RPBE//r2SCAN+rVV10 run on H-covered GaN(0001), neutral Ca atom on Ga's site, H on three top atoms in four, 1.05 nm² cell (remark: r2SCAN+rVV10 missed its lab check; includes a rearrangement of the surface; may include the trapping of the dopant's carrier; the polar slab has an unscreened field) finished: energy change on moving the solute from the fifth atomic layer to a threefold top-layer site (negative if favourable) = -1.69 eV, energy of segregation to atomic layer 3 from atomic layer 5 (negative values favor segregation) = 0.01 eV